Simulation summary

- wurtzite AlN [P63mc], Zn on Al's site next to a vacancy of Al, net spin 3 μB at charge -1 and 2 μB at charge -2: HISS (remark: the spin is unsure; the pair isn't bound at some charges; such values missed their lab check) vertical emission energy for recombination of a conduction band electron with the defect in charge state -1 3.00 eV, vertical electron photoionization energy of the defect in charge state -2 4.66 eV, vertical PL energy, valence band hole captured by the defect at q = -2 1.96 eV, vertical photoionisation energy for hole release from charge state -1 3.61 eV
- monoclinic HfO2 [P21/c], Ba on Hf's site next to F on O's site, on the O site with 3 Hf neighbours at a mean 2.08 Å, net spin 1 μB at charge +2 and 0 μB at charge +1: DD-r2SCAN (remark: such values missed their lab check) vertical emission energy for recombination of a conduction band electron with the defect in charge state +2 4.03 eV
- monoclinic zirconium(IV) oxide, interstitial N, total spin moment of 1 μB in the -2 charge state and 0 μB in the -3 charge state: hybrid DFT (HSE06) (remark: one charge is never the lowest (negative U); such energies were too low in their lab check) vertical emission energy for recombination of a conduction band electron with the defect in charge state -2 0.66 eV, vertical electron photoionization energy of the defect in charge state -3 4.14 eV
- wurtzite gallium mononitride [P63mc, #186], Li replacing Ga complexed with interstitial F, total spin moment of 0 μB in the +1 charge state and 1 μB in the 0 charge state: DD-r2SCAN (remark: the same atoms are lower as another defect; the spin is unsure; may be a broken-symmetry spin state; such values missed their lab check) vertical emission energy for recombination of a conduction band electron with the defect in charge state +1 2.15 eV, vertical photoionisation energy for hole release from charge state +1 1.54 eV
- beta-trisilicon tetranitride, Tc replacing Si, total spin moment of 1 μB in the +2 charge state and 2 μB in the +1 charge state: DD-r2SCAN (remark: such values missed their lab check) vertical emission energy for recombination of a conduction band electron with the defect in charge state +2 5.66 eV, vertical photoionisation energy for hole release from charge state +2 1.29 eV
- cubic carbon [Fd-3m, #227], Be on a lattice site complexed with a monovacancy, total spin moment of 1 μB in the -1 charge state and 2 μB in the -2 charge state: DFT (r2SCAN) (remark: such energies were too low in their lab check) vertical emission energy for recombination of a conduction band electron with the defect in charge state -1 1.92 eV, vertical electron photoionization energy of the defect in charge state -2 2.13 eV, vertical PL energy, valence band hole captured by the defect at q = -2 2.23 eV, vertical photoionisation energy for hole release from charge state -1 2.44 eV
- sapphire (aluminum(III) oxide), Si replacing Al complexed with interstitial H, total spin moment of 0 μB in the 0 charge state and 1 μB in the -1 charge state: HISS (remark: such values missed their lab check) vertical emission energy for recombination of a conduction band electron with the defect in charge state 0 0.29 eV, vertical electron photoionization energy of the defect in charge state -1 4.20 eV, vertical PL energy, valence band hole captured by the defect at q = -1 5.25 eV, vertical photoionisation energy for hole release from charge state 0 9.15 eV
- beta-Ga2O3 [C2/m], Zn on Ga's site, on the Ga site with 4 O neighbours at a mean 1.84 Å, net spin 1 μB at charge 0 and 0 μB at charge -1, in a metastable form at charge -1: hybrid DFT (HSE06) (remark: such energies were too low in their lab check) vertical emission energy for recombination of a conduction band electron with the defect in charge state 0 1.91 eV, vertical electron photoionization energy of the defect in charge state -1 4.08 eV
- rutile titanium(IV) oxide, Mo replacing Ti, total spin moment of 1 μB in the +1 charge state and 2 μB in the 0 charge state: DD-r2SCAN (remark: depends on the cell's size; the host also self-traps holes; such values missed their lab check) vertical PL energy, valence band hole captured by the defect at q = 0 1.64 eV, vertical photoionisation energy for hole release from charge state +1 3.35 eV